Computed values

According to PBEsol, Rb3K2AgBi2 (R-3m) has a Voigt–Reuss–Hill shear modulus of 6.41 GPa, a Young's modulus (Voigt–Reuss–Hill average) of 16.71 GPa, a C11 of 27.84 GPa, a C12 of 10.56 GPa, a C13 of 3.85 GPa and a C33 of 34.74 GPa. At the PET-OMAD-S (machine-learned potential) level, TaCuSn (P6_3/mmc) shows a lowest optical phonon frequency at Γ (imaginary shown as negative) of 55.80 cm^-1. According to LDA, Ta2TiGeSi5 (C2) (remark: doubtful: it includes the strain energy of another functional's geometry) has a formation energy from the elements of -0.6 eV atom⁻¹. At the MS2 level, LiYSe2 (P3m1) shows a volume of 25 Å3/atom.